First-principles data

Sr2AgCuF8 (P-1) was studied in DFT-r2SCAN, where its energy above the hull (EAH) equals 32 meV per atom, its crystal binding energy relative to isolated atoms equals 4.34 eV/atom and its density equals 4.57 g/cm3.